{"formula": "wurtzite-type AlN with beryllium substituted on 25% and germanium on 25% of the cation sites", "case": "stress-free, one quasi-random Al24Be12Ge12N48 cell, single domain", "xc": "r²SCAN", "remark": "the same calculation in r2SCAN+rVV10 missed its lab check", "piezo coefficient d33 [pm/V]": 2.7, "piezo coefficient d31 [pm/V]": -1.1, "piezo coefficient d15 [pm/V]": -1.3, "film piezoelectric modulus d33,f under substrate clamping, along c [pm/V]": 2.23}
{"formula": "ZrO₂ (polar orthorhombic Pca2₁) doped with Zn on 9.38% of the cation sublattice and charge-balanced by vacancies on 4.69% of O sites", "case": "stress-free, one quasi-random Zr29Zn3O61 cell, single domain, axis 1 the long one and 3 along the polarization as counted from fluorite", "xc": "r²SCAN", "remark": "not checked against measurements", "piezo coefficient d33 [pm/V]": -0.8, "piezo coefficient d31 [pm/V]": -1.6, "piezo coefficient d32 [pm/V]": -2.9, "piezo coefficient d15 [pm/V]": -2.8, "piezo coefficient d24 [pm/V]": 9.4, "film piezoelectric modulus d33,f under substrate clamping, along c [pm/V]": -2.42}
{"formula": "polar orthorhombic (Pca21) ZrO2 with Al on 6.25% of the cation sites and compensating vacancies on 1.56% of the O sites", "case": "stress-free, one quasi-random Zr30Al2O63 cell, single domain, axis 1 the long one and 3 along the polarization as counted from fluorite", "xc": "r²SCAN", "remark": "not checked against measurements; functionals disagree widely", "piezo coefficient d33 [pm/V]": -1.0, "film piezoelectric modulus d33,f under substrate clamping, along c [pm/V]": -2.97}
{"formula": "wurtzite-type AlN with indium substituted on 8.33% and lanthanum on 8.33% of the cation sites", "case": "stress-free, one quasi-random Al40In4La4N48 cell, single domain", "xc": "HSE06", "remark": "the same calculation in r2SCAN+rVV10 missed its lab check", "piezo coefficient d33 [pm/V]": 6.3, "piezo coefficient d31 [pm/V]": -2.7, "piezo coefficient d15 [pm/V]": -5.1, "film piezoelectric modulus d33,f under substrate clamping, along c [pm/V]": 4.47}
{"formula": "wurtzite-type GaN with strontium substituted on 12.5% and zirconium on 12.5% of the cation sites", "case": "stress-free, one quasi-random Ga36Sr6Zr6N48 cell, single domain", "xc": "r²SCAN+rVV10", "remark": "this method missed its lab check", "piezo coefficient d33 [pm/V]": 6.4, "piezo coefficient d31 [pm/V]": -3.1, "piezo coefficient d15 [pm/V]": -4.9, "film piezoelectric modulus d33,f under substrate clamping, along c [pm/V]": 3.85}
{"formula": "wurtzite Al₀.₈₃Sc₀.₁₇N containing 8.33 at.% indium relative to total cations", "case": "stress-free, one quasi-random Al36Sc8In4N48 cell, single domain", "xc": "LDA", "remark": "the same calculation in r2SCAN+rVV10 missed its lab check", "piezo coefficient d33 [pm/V]": 11.6, "piezo coefficient d31 [pm/V]": -4.6, "piezo coefficient d15 [pm/V]": -3.6, "film piezoelectric modulus d33,f under substrate clamping, along c [pm/V]": 7.29}
{"formula": "polar orthorhombic (Pca21) ZrO2 with uncompensated vacancies on 6.25% of the O sites", "case": "stress-free, Zr32O60 cell, single domain, axis 1 the long one and 3 along the polarization as counted from fluorite", "xc": "r²SCAN", "remark": "not checked against measurements", "piezo coefficient d33 [pm/V]": -5.8, "piezo coefficient d31 [pm/V]": -1.6, "piezo coefficient d32 [pm/V]": -2.4, "piezo coefficient d15 [pm/V]": -2.6, "piezo coefficient d24 [pm/V]": 8.2, "film piezoelectric modulus d33,f under substrate clamping, along c [pm/V]": -7.23}
{"formula": "ZrO₂ (polar orthorhombic Pca2₁) doped with Tm on 18.8% of the cation sublattice and charge-balanced by vacancies on 4.69% of O sites", "case": "stress-free, one quasi-random Zr26Tm6O61 cell, single domain, axis 1 the long one and 3 along the polarization as counted from fluorite", "xc": "PBEsol", "remark": "not checked against measurements; the polar phase is strongly distorted; functionals disagree widely", "piezo coefficient d33 [pm/V]": 1.2, "film piezoelectric modulus d33,f under substrate clamping, along c [pm/V]": 0.82}
{"formula": "wurtzite Al0.67Sc0.33N with Y on 8.33% of the cation sites", "case": "stress-free, one quasi-random Al28Sc16Y4N48 cell, single domain", "xc": "r²SCAN", "remark": "the same calculation in r2SCAN+rVV10 missed its lab check", "piezo coefficient d33 [pm/V]": 25.0, "piezo coefficient d31 [pm/V]": -9.3, "piezo coefficient d15 [pm/V]": -2.8, "film piezoelectric modulus d33,f under substrate clamping, along c [pm/V]": 12.72}
{"formula": "wurtzite AlN with Y on 8.33% of the cation sites, with the dopants filling adjacent basal planes in turn", "case": "stress-free, Al44Y4N48 cell, single domain", "xc": "r²SCAN+rVV10", "remark": "this method missed its lab check", "piezo coefficient d33 [pm/V]": 6.5, "piezo coefficient d31 [pm/V]": -2.7, "piezo coefficient d15 [pm/V]": -4.2, "film piezoelectric modulus d33,f under substrate clamping, along c [pm/V]": 4.67}
{"formula": "wurtzite Al0.75Sc0.25N with Lu on 8.33% of the cation sites", "case": "stress-free, one quasi-random Al32Sc12Lu4N48 cell, single domain", "xc": "r²SCAN+rVV10", "remark": "this method missed its lab check", "piezo coefficient d33 [pm/V]": 19.4, "piezo coefficient d31 [pm/V]": -7.3, "piezo coefficient d15 [pm/V]": -2.7, "film piezoelectric modulus d33,f under substrate clamping, along c [pm/V]": 10.82}
{"formula": "wurtzite Al0.75Sc0.25N with B on 8.33% of the cation sites", "case": "stress-free, one quasi-random Al32Sc12B4N48 cell, single domain", "xc": "LDA", "remark": "the same calculation in r2SCAN+rVV10 missed its lab check", "piezo coefficient d33 [pm/V]": 18.9, "piezo coefficient d31 [pm/V]": -6.8, "piezo coefficient d15 [pm/V]": -2.8, "film piezoelectric modulus d33,f under substrate clamping, along c [pm/V]": 11.27}
{"formula": "wurtzite-type AlN with strontium substituted on 12.5% and tin on 12.5% of the cation sites", "case": "stress-free, one quasi-random Al36Sr6Sn6N48 cell, single domain", "xc": "r²SCAN+rVV10", "remark": "this method missed its lab check", "piezo coefficient d33 [pm/V]": 5.6, "piezo coefficient d31 [pm/V]": -2.6, "piezo coefficient d15 [pm/V]": -4.5, "film piezoelectric modulus d33,f under substrate clamping, along c [pm/V]": 3.83}
{"formula": "wurtzite-type AlN with calcium substituted on 4.17% and hafnium on 4.17% of the cation sites", "case": "stress-free, one quasi-random Al44Ca2Hf2N48 cell, single domain", "xc": "r²SCAN+rVV10", "remark": "this method missed its lab check", "piezo coefficient d33 [pm/V]": 7.3, "piezo coefficient d31 [pm/V]": -2.9, "piezo coefficient d15 [pm/V]": -2.9, "film piezoelectric modulus d33,f under substrate clamping, along c [pm/V]": 5.26}
{"formula": "wurtzite Al0.67Sc0.33N with O on 6.25% of the anion sites and compensating vacancies on 2.08% of the cation sites", "case": "stress-free, one quasi-random Al31Sc16N45O3 cell, single domain", "xc": "PBEsol", "remark": "the same calculation in r2SCAN+rVV10 missed its lab check", "piezo coefficient d33 [pm/V]": 26.3, "piezo coefficient d31 [pm/V]": -9.2, "piezo coefficient d15 [pm/V]": -2.7, "film piezoelectric modulus d33,f under substrate clamping, along c [pm/V]": 13.87}
{"formula": "polar orthorhombic (Pca21) Hf0.5Zr0.5O2 with Mn on 6.25% of the cation sites and compensating vacancies on 3.12% of the O sites", "case": "stress-free, one quasi-random Hf15Zr15Mn2O62 cell, single domain, axis 1 the long one and 3 along the polarization as counted from fluorite", "xc": "LDA", "remark": "not checked against measurements", "piezo coefficient d33 [pm/V]": -2.4, "piezo coefficient d31 [pm/V]": -0.5, "piezo coefficient d32 [pm/V]": -2.8, "piezo coefficient d15 [pm/V]": -1.2, "piezo coefficient d24 [pm/V]": 8.8, "film piezoelectric modulus d33,f under substrate clamping, along c [pm/V]": -3.59}
{"formula": "wurtzite-type GaN with zinc substituted on 6.25% and molybdenum on 2.08% of the cation sites", "case": "stress-free, one quasi-random Ga44Zn3MoN48 cell, single domain", "xc": "PBEsol", "remark": "the same calculation in r2SCAN+rVV10 missed its lab check", "piezo coefficient d33 [pm/V]": 2.9, "piezo coefficient d31 [pm/V]": -1.6, "piezo coefficient d15 [pm/V]": -3.2, "film piezoelectric modulus d33,f under substrate clamping, along c [pm/V]": 2.10}
{"formula": "Hf₀.₅Zr₀.₅O₂ (polar orthorhombic Pca2₁) doped with Co on 9.38% of the cation sublattice and charge-balanced by vacancies on 4.69% of O sites", "case": "stress-free, one quasi-random Zr15Hf14Co3O61 cell, single domain, axis 1 the long one and 3 along the polarization as counted from fluorite", "xc": "r²SCAN", "remark": "not checked against measurements", "piezo coefficient d33 [pm/V]": -1.6, "piezo coefficient d31 [pm/V]": 1.7, "piezo coefficient d32 [pm/V]": -2.8, "piezo coefficient d15 [pm/V]": 3.8, "piezo coefficient d24 [pm/V]": 15.6, "film piezoelectric modulus d33,f under substrate clamping, along c [pm/V]": -2.06}
{"formula": "wurtzite Al₀.₈₃Sc₀.₁₇N containing 2.08 at.% indium relative to total cations", "case": "stress-free, one quasi-random Al39Sc8InN48 cell, single domain", "xc": "LDA", "remark": "the same calculation in r2SCAN+rVV10 missed its lab check", "piezo coefficient d33 [pm/V]": 12.0, "piezo coefficient d31 [pm/V]": -4.7, "piezo coefficient d15 [pm/V]": -3.3, "film piezoelectric modulus d33,f under substrate clamping, along c [pm/V]": 7.53}
{"formula": "wurtzite AlN with Ca on 16.7% of the cation sites and Zr on 16.7% of the cation sites", "case": "stress-free, one quasi-random Al32Ca8Zr8N48 cell, single domain", "xc": "PBEsol", "remark": "the same calculation in r2SCAN+rVV10 missed its lab check", "piezo coefficient d33 [pm/V]": 17.9, "piezo coefficient d31 [pm/V]": -7.3, "piezo coefficient d15 [pm/V]": -4.5, "film piezoelectric modulus d33,f under substrate clamping, along c [pm/V]": 9.60}
{"formula": "polar orthorhombic (Pca21) ZrO₂ with La on 12.5% of the cation sites and Ta on 12.5% of the cation sites", "case": "stress-free, one quasi-random Zr24La4Ta4O64 cell, single domain, axis 1 the long one and 3 along the polarization as counted from fluorite", "xc": "LDA", "remark": "not checked against measurements; uncertain, as one strain is very soft; functionals disagree widely", "piezo coefficient d33 [pm/V]": -2.6}
{"formula": "Pca2₁ HfO₂ with 6.25% C on the cation sites", "case": "stress-free, one quasi-random Hf30C2O64 cell, single domain, axis 1 the long one and 3 along the polarization as counted from fluorite", "xc": "LDA", "remark": "not checked against measurements", "piezo coefficient d33 [pm/V]": -0.9, "piezo coefficient d31 [pm/V]": -1.6, "piezo coefficient d32 [pm/V]": -1.7, "piezo coefficient d15 [pm/V]": -1.5, "piezo coefficient d24 [pm/V]": 6.9, "film piezoelectric modulus d33,f under substrate clamping, along c [pm/V]": -2.04}
{"formula": "wurtzite AlN containing 25 at.% dysprosium relative to total cations", "case": "stress-free, one quasi-random Al36Dy12N48 cell, single domain", "xc": "LDA", "remark": "the same calculation in r2SCAN+rVV10 missed its lab check", "piezo coefficient d33 [pm/V]": 13.5, "piezo coefficient d31 [pm/V]": -5.8, "piezo coefficient d15 [pm/V]": -5.2, "film piezoelectric modulus d33,f under substrate clamping, along c [pm/V]": 7.86}
{"formula": "wurtzite-type Al₀.₇₅Sc₀.₂₅N with calcium substituted on 2.08% and hafnium on 2.08% of the cation sites", "case": "stress-free, one quasi-random Al34Sc12HfCaN48 cell, single domain", "xc": "LDA", "remark": "the same calculation in r2SCAN+rVV10 missed its lab check", "piezo coefficient d33 [pm/V]": 20.4, "piezo coefficient d31 [pm/V]": -7.6, "piezo coefficient d15 [pm/V]": -3.2, "film piezoelectric modulus d33,f under substrate clamping, along c [pm/V]": 11.13}